The (001) surface of Cs2MoO2S2 (C2/c) (8.7 Å film) was studied in PET-MAD-S 1.6 (machine-learned potential), where its surface energy per unit area equals 0.14 J m⁻².
W substituting for Mo in ZrMo2O8 (C2/m) (1 in 8) was studied in vdW-DF2 (remark: doubtful: the cells may differ in a second way, such as a distortion that only some of them made, so their differences needn't come from the stated change), where its computed width of the largest electronic gap close to E_F equals 3.044 eV and its computed electronic gap between occupied and empty levels equals 3.044 eV.
Within GGA-PBEsol, the (101̄0) LaPd₂Sb₂Zr surface (P3̄m1) (7.9 Å film) is found to have a computed band-gap energy of 0.00 eV.
Within HSEsol, a neutral P-on-As antisite defect in As₃La₈PSe₄ (R3̄m) (32-atom cell) is found to have a N(E) within ~0.4 eV of E_F of 0.343 states/eV per atom.
Within r²SCAN, Cd incorporated on the In sublattice (site 1 of 6) in AsIn₃PSb (Pm) (8.33% Cd) is found to have a lattice parameter along the a axis of 7.615 Å, a b lattice parameter of 4.321 Å, a length of lattice vector c of 10.75 Å, an average distance from the dopant site to its 4 nearest neighbors of 2.644 Å and a relative change in volume per atom of -0.628 %.
Within GGA-PBEsol, Ag incorporated on the Mg sublattice in MgSiYb (Pnma) (1 in 8) is found to have a N(E) within ~0.4 eV of E_F of 4.853 states/eV per atom.
W incorporated on the Ca sublattice in CaIn₂Pd₄Y (P6̄m2) (1 in 4) was studied in r²SCAN, where its N(E) within ~0.4 eV of E_F equals 0.520 states/eV per atom.
Within r²SCAN, N incorporated on the C sublattice (site 2 of 2) in CMoTi (R3m) (1 in 8) is found to have a lattice parameter along the a axis of 5.957 Å, a length of lattice vector c of 14.71 Å, an average distance from the dopant site to its 6 nearest neighbors of 2.108 Å and a relative change in volume per atom of -0.710 %.
Within HSE06, the (010) AlGaInP₃ surface (Cc) (5.9 Å film) is found to have an ionization energy of 5.76 eV.
Within BEEF-vdW, a neutral missing Cs atom in Cs₂I₄Mg (I4/mmm) (35-atom cell, from the pure elements) (remark: doubtful: it includes the strain energy of another functional's geometry) is found to have an E_form of 4.21 eV.
the (100) ClO₃ScSr₂ surface (P4/nmm) (10.2 Å film) was studied in HSE06, where its surface energy per unit area equals 0.79 J m⁻².
Within LDA, P incorporated on the O sublattice in AlNbO₆Sr₂ (Fm3̄m) (1 in 24) is found to have a computed width of the largest electronic gap close to E_F of 1.586 eV and a computed electronic gap between occupied and empty levels of 0.000 eV.